DFT results

Crystal, Symmetry, Method, Result
Sr2Rh2Cd, "Immm, No. 71", DFT (r2SCAN), electric field gradient Vzz at Cd 16.8 ×10²¹ V/m²; quadrupole asymmetry parameter for cadmium 0.58
Mg3Ga3Al, "C2/m, No. 12", DFT (r2SCAN), volume 19.4 Å3/atom
Hf6RuIr5, P2/m, DFT (r2SCAN), DOS(EF) (with SOC) 0.50 per eV per atom; cohesive energy including spin-orbit coupling 7.13 eV per atom
Sc6Sb2P, "P-62m, No. 189", DFT (r2SCAN), ε2^inter(3 eV) 11; ε2^inter(5 eV) 11
La2GdSbO7, Imma, DFT (r2SCAN), 4f orbital population per Gd atom (occupied states) 7.1; Gd 4f-band center vs. VBM (occupied states) -1.87 eV; 5s orbital population per Sb atom (occupied states) 0.7; Sb 5s-band center vs. VBM (occupied states) -7.77 eV; 5p orbital population per Sb atom (occupied states) 1.1; Sb 5p-band center vs. VBM (occupied states) -4.40 eV
CoGa2F9, "C2/m, No. 12", r2SCAN+U, largest magnetic moment from the spin density integrated over an atomic sphere 3.16 μB
CrVS4, "P-6m2, No. 187", r2SCAN+rVV10, ΔEf -0.88 eV per atom
C24H28B2CaN16O2, "P-1, No. 2", r2SCAN+rVV10, conduction-band effective mass at 12° from [101] 3.8 m_0; conduction-band effective mass at 12° from [011] 5.4 m_0; conduction-band effective mass at 14° from [110] 13 m_0
Sc3CoNi2, "P4/mmm, No. 123", r2SCAN+SOC, spin contribution to the magnetization 0.12 T
Cu6In, "R-3, No. 148", DFT (r2SCAN), volume 13.0 Å3/atom
CuPu3S6, Cmc21, DFT (r2SCAN), DOS(EF) (with SOC) 1.00 per eV per atom
NaSr2PuO6, "P21/c, No. 14", r2SCAN+U, ΔEf -2.78 eV per atom